First-principles data

Task: estimate the DD-PBE0 result for H at an interstitial site in amorphous In-Hf oxide (In:Hf = 5:1 at. ratio) (remark: a learned potential made the glass; leaves out levels buried in the valence band).
Answer: site-to-site spread (SD) of the occupied H Kohn-Sham eigenvalue, charge state -1 0.17 eV